bare (110) face of molybdenum, reaction benzotriazole → C6H5N3* (with its ring open), cell footprint 1.12 nm²
functional: optB88-vdW//r²SCAN+rVV10
remark: not checked against measurements
reaction energy (from the separated reactants to the adsorbed products): -4.33 eV

Si52N56H16 model of Si-rich a-SiN:H with 13% hydrogen content, reaction Si-N + H2 → Si-H + H-N of one molecule with one Si-N bond, for one 1.85 Å Si–N bond chosen for its low-energy transition state, attacked Si coordinated by 4 N, leaving N by 3 Si, Si–N–Si angles 110° and 131° to that bond
functional: transition-state theory on r²SCAN+rVV10
remark: not checked against measurements; the glass is a bond-switching model; no tunnelling or back reaction
log10 of the prefactor in s⁻¹ (including the zero-point term, 25 °C): 10.6
log10 of the rate constant in s⁻¹ (once the molecule is beside the bond, 400 °C): 0.6
log10 of the rate per bond in s⁻¹ (in equilibrium with the gas at 1 bar, 400 °C): -2.8
log10 of the prefactor in s⁻¹ (including the zero-point term, 400 °C): 10.5
log10 of the rate constant in s⁻¹ (once the molecule is beside the bond, 900 °C): 4.7
log10 of the rate per bond in s⁻¹ (in equilibrium with the gas at 1 bar, 900 °C): 1.3

Cl-covered TiN(100) at a coverage of 2.8 Cl atoms/nm², starting from the clean surface, reaction 1/2 Cl2(g) → Cl(surface), simulation cell with a 0.71 nm² cross-section parallel to the surface
functional: rev-vdW-DF2//r²SCAN+rVV10
remark: not checked against measurements
mean reaction energy (from zero up to this coverage): -2.41 eV
mean reaction energy (from 1.4 per nm² up to this coverage): -2.31 eV

porous low-k organosilicate glass (SiCOH) with two methyl groups per three Si atoms (simulated as Si27C18O45H54), one N2 molecule, at the bottleneck of one simulation cell, centered 2.98 Å from the nearest atom of the unperturbed glass, shortest guest–host contact N···H 2.96 Å
functional: r²SCAN on r²SCAN+rVV10 geometries
remark: not checked against measurements; the glass is a bond-switching model; what the saddle joins is unconfirmed; a lower path may be missing; the top is approximate, as no saddle converged
barrier to permeation (highest point of the easiest path through the glass, relative to the free gas): -0.02 eV
barrier to diffusion (highest point of the easiest path through the glass, relative to the lowest site): 0.03 eV

InGaZnO4 in a low-density amorphous state at 4.75 g/cm³, O atom (bonded to 1 In, 1 Ga and 1 Zn; 2.49 Å from the defect) at an O vacancy holding one H (charge +1; as H on metal; the missing O was bonded to 2 In, 1 Ga and 1 Zn; nearest metals Zn at 2.1 Å, Ga at 2.2 Å, In at 2.6 Å, In at 2.7 Å and Ga at 3.3 Å)
functional: LAK on r²SCAN geometries
remark: such values missed their lab check; a learned potential made the glass; the sign means little, as η is near 1
quadrupole coupling C_Q of ¹⁷O: -4.33 MHz

the reactant complex of the gas-phase reaction Si(CH3)3(N(CH3)2) + Si(OH)3(Si(OH)3) → Si(CH3)3(Si(OH)3) + Si(OH)3(N(CH3)2), singlet; second reactant: a molecular model of an oxygen vacancy, which is an Si-Si bond; surface modeled: silica
functional: ωB97X-D3(BJ)
Si-N distance (bond that the reaction forms): 3.68 Å
Si-N Mayer bond order (bond that the reaction forms): 0.00

gas-phase reaction B(iPr)Cl2 → BHCl2 + propene
functional: r²SCAN-D4//PBE0-D3(BJ)
remark: the same calculation in ωB97M-V missed its lab check
activation enthalpy at 298 K (one step): 162.8 kJ/mol

180° DW on (21-30) in wurtzite-type MgTe, IDB* structure, kink-kink separation 2.5 cells, kink-mediated wall motion using the existing kinks
functional: HSE06 on r²SCAN+rVV10 geometries
remark: not checked against measurements; small changes of the gap are unreliable
computed band gap (of a single domain, on the supercell's k-mesh): 3.32 eV
computed band gap (with the walls, on the supercell's k-mesh): 3.27 eV
valence band edge relative to a single domain's: 0.07 eV
conduction band edge relative to a single domain's: 0.02 eV

RuSi (space group #221), V_Ru–Cl complex, Cl neighboring 6 Si and 2 Ru, vacancy creation included, reference states: Cl2(g) for added Cl, elemental ruthenium for removed Ru
functional: RPBE on rescaled r²SCAN geometries
remark: not checked against measurements
solution energy (without zero-point energy): 6.10 eV
solution energy (with zero-point energy from r2SCAN): 6.13 eV

4H-SiC (P63mc) with a substitutional In concentration of 3.0×10²¹/cm³ (6.25% of C lattice sites), periodically repeated neutral dopants, h site coordinated by 4 Si, r2SCAN lattice constants of the pristine host, site symmetry 3m, no SOC
functional: LAK on r²SCAN geometries
remark: not checked against measurements; another form is close in energy, and other methods may prefer it
computed mean energy of the lowest majority-spin In p level in the gap (above the valence band edge): 2.08 eV
computed bottom of the lowest majority-spin In p level in the gap (above the valence band edge): 1.41 eV
computed top of the lowest majority-spin In p level in the gap (above the valence band edge): 2.72 eV
filling of the lowest majority-spin In p level in the gap: 87 %
share on In of the lowest majority-spin In p level in the gap: 33 %

a-Al2O3 slab with 7.2 surface OH per nm², reaction [C6H4N3]* + MoO2Cl2 → Cl* + [C6H4N3]MoO2Cl at a full inhibitor layer of benzotriazole (bound by benzotriazole + OH* → C6H4N3* + H2O; 3.6 per nm²), cell footprint 1.11 nm²
functional: optB88-vdW//r²SCAN+rVV10
remark: not checked against measurements; from a constrained structure, not a true saddle; one patch of a glass that a learned potential made; the slab has a lower form; the top may be a constrained point on the way into the layer
transition-state energy (relative to the separated reactants): 1.47 eV
activation barrier (from the adsorbed state): 2.07 eV

MgAl2O4 spinel, nitrogen dopant on an oxygen site (NO)
functional: r²SCAN with HSE06 band edges
remark: this method missed its lab check
lowest stable charge: -1 e

gaseous TaCl2Br3⁻, doublet, anion of: tribromodichlorotantalum
functional: ωB97X-D3(BJ)
Hirshfeld charge on the Ta atom: 0.36 e
least positive Hirshfeld charge on one Cl atom: -0.33 e
most positive Hirshfeld charge on one Cl atom: -0.20 e
least positive Hirshfeld charge on one Br atom: -0.34 e
most positive Hirshfeld charge on one Br atom: -0.24 e
Hirshfeld spin population on the Ta atom: 0.78

Si(110) surface with each topmost Si atom bonded to one H atom, etch step (*Si)(*SiH)2SiCl + HCl(g) → (*SiH)2SiCl2 + *SiH (HCl breaking the Si-Si back bond), computational cell spanning 1.25 nm² in the surface plane
functional: transition-state theory on HSE06-D3(BJ)//r²SCAN+rVV10 with a ωB97M-V cluster correction
remark: r2SCAN+rVV10 missed its lab check on barriers
log10 of the rate of crossing the barrier in s⁻¹ (from the gas at 1 Torr, per free site, 25 °C): -34.1
log10 of the rate of crossing the barrier in s⁻¹ (from the gas at 1 Torr, per free site, 250 °C): -17.9
log10 of the rate of crossing the barrier in s⁻¹ (from the gas at 1 Torr, per free site, 600 °C): -9.2
log10 of the rate constant of crossing the barrier in s⁻¹ (from the adsorbed state, 25 °C): -27.7
log10 of the rate constant of crossing the barrier in s⁻¹ (from the adsorbed state, 250 °C): -10.6

Ge-I, substitutional rhodium (RhGe), 1E20 defects/cc, defect charge -1, free-carrier scattering off
functional: HSE06 (partly with r²SCAN force constants) + T-matrix and Boltzmann transport
remark: the same calculation in r2SCAN missed its lab check on dopants that give free carriers; rough, as its electronic state depends on the k-points; rough, as an atom is too loosely held to be harmonic; the force constants are rough
mean phonon-defect scattering rate from the force-constant change alone (0.5 THz): 8.6 ns⁻¹
mean phonon-defect scattering rate from the force-constant change alone (1 THz): 200 ns⁻¹
mean phonon-defect scattering rate from the force-constant change alone (1.5 THz): 27 ns⁻¹
mean phonon-defect scattering rate from the force-constant change alone (2 THz): 48 ns⁻¹
mean phonon-defect scattering rate from the force-constant change alone (3 THz): 68 ns⁻¹
mean phonon-defect scattering rate from the force-constant change alone (4 THz): 19 ns⁻¹

iron-doped tetragonal Hf0.5Zr0.5O2 (space group P42/nmc) with Fe on 6.25% of its cation sites and compensating vacancies on 1.56% of its O sites, fully relaxed Hf15Zr15Fe2O63 supercell, one special quasi-random structure
functional: r²SCAN+rVV10
remark: this method missed its lab check
energy relative to the polar Pca21 phase: 28.3 meV per formula unit

zinc-blende InP (space group #216), titanium dopant on an indium site (TiIn), ground-state structure at each charge state q
functional: r²SCAN
transition level above valence band (+1/0): 0.66 eV
pressure coefficient of the transition level's height above the valence band (+1/0): 0 meV/GPa
pressure coefficient of the transition level's depth below the conduction band (+1/0): 85 meV/GPa
measured: InP (F-43m): defect level below the conduction band 0.62 eV (for Ti, donor, Ti4+/Ti3+, temperature-dependent Hall effect)

the aqueous cleavage of the Si-Si bond of Si(SiH3)(PH2)(OH)-SiH3 (a cluster model of silicon with phosphorus) by water, 3 further explicit waters, in pure water, associative path
functional: PBE0-D3(BJ)/SMD//B3LYP-D4
remark: this method missed its lab check
Gibbs energy of the reactant complex relative to the separated reactants (25 °C): 8.9 kJ/mol
Gibbs energy of the intermediate relative to the separated reactants (adduct, 25 °C): 88.3 kJ/mol
Gibbs energy of the second transition state relative to the separated reactants (Si-Si breaks and 2 H transfers, 25 °C): 105.1 kJ/mol
Gibbs energy of the product complex relative to the separated reactants (25 °C): -60.2 kJ/mol

loss of one H atom from adsorbed CHOH to the Ni/Si-terminated NiSi(111) surface, leaving COH* and H*
functional: harmonic transition-state theory on RPBE//rev-vdW-DF2
log10 of the forward rate constant in s⁻¹ (200 °C): 5.6
log10 of the forward rate constant in s⁻¹ (300 °C): 7.0
log10 of the forward rate constant in s⁻¹ (400 °C): 8.0
log10 of the backward rate constant in s⁻¹ (300 °C, per site at unit coverages): 6.3

B-site Ga substitutional in a freestanding hexagonal BN sheet
functional: HSE06
remark: such sites, shapes and spins missed their lab check
net spin moment (charge 0): 0.0 μB
distance from the Ga atom to its nearest neighbour, N (charge 0): 1.77 Å
Bader charge of the Ga atom (charge 0): 1.69 e
net spin moment (charge -1): 1 μB
distance from the Ga atom to its nearest neighbour, N (charge -1): 1.88 Å
Bader charge of the Ga atom (charge -1): 1.13 e

AlMe3 adsorbed on hydroxylated rutile SnO2(110), with 4.7 terminal OH and 4.7 bridging OH per nm², molecularly adsorbed at 0.78 per nm²
functional: HSE06-D3//r²SCAN+rVV10
remark: not checked against measurements; depends on the slab's thickness; counts from the monomer, though the vapour can be largely dimers; at best metastable, as a reacted form is lower in r2SCAN+rVV10
adsorption energy (negative if bound): -1.37 eV

a-HfO2 slab with 6.7 surface OH per nm², reaction [CHO2]* + HfCp(NMe2)3 → NMe2* + [CHO2]Hf(C5H5)(NMe2)2* (HfCp(NMe2)3 = (cyclopentadienyl)tris(dimethylamido)hafnium) at a full inhibitor layer of HCOOH (bound by HCOOH + OH* → CHO2* + H2O; 6.7 per nm²), less one molecule per cell,, cell footprint 1.19 nm²
functional: HSE06-D3(BJ)//r²SCAN+rVV10
remark: not checked against measurements; one patch of a glass that a learned potential made
reaction energy (from the separated reactants to the adsorbed products): -1.29 eV

gas-phase reaction Sc(OMe)3 + H2O → Sc(OH)(OMe)2 + MeOH
functional: r²SCAN-D4//PBE0-D3(BJ)
remark: not checked against measurements; the saddle lies below the separated products; the reactants first form a complex; the barrier from the reactants' complex may be much higher
activation enthalpy at 298 K (one step, from separated reactants): -75.8 kJ/mol

a Si vacancy with added 2 H near the interface of SiO2 on Si(001) (model 3), 3.4 Å into the Si from interface 1
functional: HSE06
remark: one site in one model; this method missed its lab check
transition level above valence band of Si (0/-1): 0.98 eV

silanol-terminated α-quartz SiO2(0001) slab (geminal SiOH: 9.7 nm⁻²), C atom (bonded to 3 H and C; one of 3 alike) of intact adsorbed AlEt3, areal coverage of 0.70 per square nanometer
functional: PBEsol ΔSCF on r²SCAN+rVV10 geometries
remark: not checked against measurements
core-level C 1s binding-energy shift (relative to C bonded to 3 H and C in gaseous AlEt3): -0.92 eV

hcp Ru(0001) / 7 atomic planes of Ta-terminated WC-type TaN(0001) / hcp Ru(0001) junction, layers given from bottom to top, coincidence supercell of 16:13:16 surface cells, strain ≤ 1.4%, close-packed directions rotated by 14° then 14° from one crystal to the next
functional: GGA-PBEsol
remark: the same calculation in r2SCAN missed its lab check; an idealized interface
work of adhesion (between the TaN and the upper Ru): 5.75 J/m²

Cu(111) with one top-layer Cu atom replaced by Pt
functional: r²SCAN+rVV10 on rescaled rev-vdW-DF2 geometries
remark: the same calculation in rev-vdW-DF2 missed its lab check on pure metals
substitution energy (Pt taken from solid Pt, Cu returned to solid Cu): -0.77 eV
segregation energy (from the like site 4.1 Å deep, negative if this site is favored): -0.11 eV

unsupported 5-cation-layer ZrO2 (100) slab cleaved from the centrosymmetric orthorhombic Pbcn phase, indices based on a 5.0 × 5.6 × 5.2 Å unit cell, bare surfaces
functional: r²SCAN on r²SCAN+rVV10 geometries
remark: not checked against measurements
energy of the crystal that it was cut from relative to the bulk monoclinic (P21/c) phase: 125.9 meV per cation

amorphous In-Ga-Zn-O (In:Ga:Zn = 3:2:1), O atom (bonded to 3 In and 1 Ga; 3.31 Å from the defect) at interstitial H (charge +1; as a hydroxyl; nearest metals Zn at 2.4 Å, Ga at 2.5 Å, In at 2.6 Å, In at 2.9 Å and Ga at 3.0 Å)
functional: LAK on r²SCAN geometries
remark: such values missed their lab check; a learned potential made the glass
quadrupole coupling C_Q of ¹⁷O: -1.82 MHz

B19 AuCd, (101) single crystal, in-plane transport perpendicular to [010], fully diffuse surface scattering (p = 0)
functional: r²SCAN + a Boltzmann size-effect model
remark: not checked against measurements; its bulk resistivity comes from a calculation that missed its lab check
square-wire resistivity at 295 K (5 nm wide): 25.1 μΩ cm
square-wire resistivity at 295 K (10 nm wide): 16.3 μΩ cm
square-wire resistivity at 295 K (20 nm wide): 11.8 μΩ cm

amorphous In-Ga-Zn-O (In:Ga:Zn = 3:1:1), Ga atom (with a share of the trapped electrons; neighbours O at 1.85, 1.86 and 1.90 Å; nearest metal Ga at 2.34 Å; 5.69 Å from the defect) at interstitial H (charge -1; as a hydroxyl; nearest metals Ga at 2.5 Å, In at 2.7 Å, In at 3.0 Å, In at 3.0 Å and In at 3.3 Å)
functional: r²SCAN
remark: not checked against measurements; a learned potential made the glass; it may ionize in a larger cell; metals trap two of the electrons, and in HSE06 such forms are almost never as stable as charge +1; includes a lasting rearrangement of the glass; without the cell's charged background, about 0.2 eV higher per unit of positive charge; with the core hole its sign may differ
initial-state Ga 1s binding-energy shift (relative to its element's mean in the defect-free film): -0.16 eV
initial-state Ga 1s binding-energy shift (relative to the same atom without the defect): -0.41 eV

P_Si at the (114)[1-10] symmetric tilt grain boundary in C11b MoSi2, solute on the roomiest Si site, 0.81 nm² of boundary per solute atom
functional: r²SCAN
remark: not checked against measurements
segregation energy from a substitutional site in bulk MoSi2 (negative if bound): -0.36 eV